Simulation summary

Pb4GeSeTe4 (space group R3m, rhombohedral) by PBEsol => energy of formation -0.33 eV per atom